DFT results

a film of hexagonal C(0001) on trigonal Ge2Sb2Te5(0001) was studied in r²SCAN+rVV10 (remark: this method failed a lab check: work of separation), where its work of interfacial separation equals 0.307 J m⁻².
a film of L12 Ni3Si(111) on fcc Co(111) was studied in r²SCAN+rVV10, where its work of interfacial separation equals 4.83 J m⁻², its smallest cross-interface atomic separation equals 2.47 angstrom and its CPD equals -0.0775 eV.
Within r²SCAN+rVV10, P4/mmm TiAl(110) on R3m InSe(0001) (remark: this method failed a lab check: work of separation) is found to have a work of interfacial separation of 1.18 J m⁻².
Cr(110) on ZrC(001) (rock salt structure) was studied in r²SCAN+rVV10, where its work of separation (WoS) equals 2.96 J m⁻², its work of adhesion (capped at twice the metal surface energy) equals 2.96 J m⁻², its contact angle equals 93.2 degrees and its interfacial separation equals 1.65 angstrom.